- 1T-SnS2: PBE+D3 relative energy E_rel (reference: Fd-3m structure) -3.45 meV per atom
- rutile GeO2 (P42/mnm): rigid-ion Morse (force field) relative energy E_rel (reference: Fd-3m structure) -57.83 meV per atom
- MoO2 (P-3m1): SevenNet-0 (machine-learned potential) (remark: doubtful: it includes the strain energy of another functional's geometry) relative energy E_rel (reference: Fd-3m structure) -28.03 meV per atom
- MgGa2O4 (R3m): GFN1-xTB (tight binding) relative energy E_rel (reference: Fd-3m structure) -55.12 meV per atom